Computed values

an isolated pair of neutral H and Se atoms, lowest electronic state found, relative to the separate atoms by scalar-relativistic MP2 (remark: not checked against measurements) → interatomic potential at 0.25 Å 439.0 eV, interatomic potential at 0.3 Å 287.8 eV, interatomic potential at 0.35 Å 199.1 eV, interatomic potential at 0.4 Å 143.8 eV, interatomic potential at 0.45 Å 107.0 eV, interatomic potential at 0.5 Å 81.01 eV
sulfur–cesium neutral-atom pair in isolation, lowest-lying state found, measured from the free-atom dissociation limit by scalar-relativistic MP2 (remark: not checked against measurements) → interatomic potential at 1.5 Å 23.89 eV, interatomic potential at 1.6 Å 15.72 eV, interatomic potential at 1.8 Å 6.385 eV, interatomic potential at 2 Å 1.750 eV, interatomic potential at 2.2 Å -0.603 eV, interatomic potential at 2.4 Å -1.799 eV
an isolated pair of neutral C and N atoms, lowest electronic state found, relative to the separate atoms by scalar-relativistic MP2 (remark: not checked against measurements) → interatomic potential at 0.05 Å 8781.4 eV, interatomic potential at 0.07 Å 5636.1 eV, interatomic potential at 0.1 Å 3402.4 eV, interatomic potential at 0.125 Å 2412.3 eV, interatomic potential at 0.15 Å 1779.2 eV, interatomic potential at 0.2 Å 1044.4 eV
tin–gold neutral-atom pair in isolation, lowest-lying state found, measured from the free-atom dissociation limit by scalar-relativistic PBE0 (remark: not checked against measurements) → interatomic potential at 1.5 Å 35.57 eV, interatomic potential at 1.6 Å 21.83 eV, interatomic potential at 1.8 Å 7.011 eV, interatomic potential at 2 Å 0.771 eV, interatomic potential at 2.2 Å -1.703 eV, interatomic potential at 2.4 Å -2.514 eV
antimony–thallium neutral-atom pair in isolation, lowest-lying state found, measured from the free-atom dissociation limit by scalar-relativistic LDA (remark: not checked against measurements; lacks spin-orbit coupling, which matters here) → interatomic potential at 1.2 Å 141.8 eV, interatomic potential at 1.3 Å 90.80 eV, interatomic potential at 1.4 Å 58.29 eV, interatomic potential at 1.5 Å 37.31 eV, interatomic potential at 1.6 Å 23.63 eV, interatomic potential at 1.8 Å 8.693 eV
calcium–tin neutral-atom pair in isolation, lowest-lying state found, measured from the free-atom dissociation limit by scalar-relativistic Hartree-Fock (remark: not checked against measurements) → interatomic potential at 0.6 Å 1022.5 eV, interatomic potential at 0.7 Å 599.4 eV, interatomic potential at 0.8 Å 371.6 eV, interatomic potential at 0.9 Å 243.7 eV, interatomic potential at 1 Å 165.9 eV, interatomic potential at 1.1 Å 115.5 eV
phosphorus–iodine neutral-atom pair in isolation, lowest-lying state found, measured from the free-atom dissociation limit by scalar-relativistic Hartree-Fock (remark: not checked against measurements) → interatomic potential at 2 Å 0.853 eV, interatomic potential at 2.2 Å -0.674 eV
copper–iodine neutral-atom pair in isolation, lowest-lying state found, measured from the free-atom dissociation limit by scalar-relativistic MP2 (remark: not checked against measurements) → interatomic potential at 1.1 Å 97.31 eV, interatomic potential at 1.2 Å 60.10 eV, interatomic potential at 1.3 Å 37.09 eV, interatomic potential at 1.4 Å 22.47 eV, interatomic potential at 1.5 Å 12.99 eV, interatomic potential at 1.6 Å 6.790 eV